As1 Li1 Mn1 [No. 129] (temperature: 300 K) was studied in r2SCAN meta-GGA, where its grain-interior phonon thermal conductivity parallel to a at 100 nm grain size equals 6.9 W m⁻¹ K⁻¹, its phonon thermal conductivity in the b direction inside one 100 nm grain equals 6.9 W m⁻¹ K⁻¹ and its phonon thermal conductivity in the c direction inside one 100 nm grain equals 2.9 W m⁻¹ K⁻¹.
β-NaAlO2 (temperature: 300 K) was studied in r2SCAN meta-GGA, where its median mean free path Λ of thermal energy carriers equals 56 nm, its median velocity of the phonons responsible for heat conduction equals 4.0 km s⁻¹ and its thermal-conductivity-weighted median phonon lifetime equals 11 ps.
Na1 O2 Sb1 [No. 15] was studied in r2SCAN meta-GGA (remark: without LO-TO splitting), where its highest-frequency Γ mode without LO–TO splitting equals 605 cm-1.
Within r2SCAN+rVV10, Al1 Bi1 Se5 Sr2 [No. 36] (temperature: 600 K) is found to have a median velocity of phonons carrying heat along the best-conducting direction of 1.3 km s⁻¹ and a median τ_ph (heat carriers, highest-κ direction) of 3.1 ps.
Within r2SCAN+U+rVV10 and HSE06, FeCl3 [P312] is found to have an elastic stiffness C11 of 59.2 GPa, an elastic stiffness C12 of 18.7 GPa, an elastic stiffness C13 of 3.9 GPa, an elastic stiffness C33 of 26.2 GPa, an elastic stiffness C44 of 4.7 GPa and an elastic stiffness C15 of 0.7 GPa.
Al7 B1 N8 [No. 8] was studied in r2SCAN meta-GGA, where its α_V/3 at 300 K equals 3.6 ×10⁻⁶ K⁻¹, its average linear CTE (300–1000 K) equals 5.6 ×10⁻⁶ K⁻¹, its mean linear CTE at 300 K (full QHA) equals 3.7 ×10⁻⁶ K⁻¹, its Grüneisen parameter γ at 300 K equals 0.95, its thermal pressure slope α_V·K_T at 300 K equals 2.3 MPa/K and its zero-point volume expansion equals 0.87 % of volume.
As1 Ru1 Ta1 [No. 216] was studied in r2SCAN meta-GGA (remark: signs depend on the cell's orientation), where its piezoelectric tensor component e14 equals -0.40 C/m2.
Within HSE06 hybrid DFT, the O 1s photoelectron line of In2 O4 W1 [No. 164] is found to have a binding energy relative to the valence band maximum of 528.71 eV.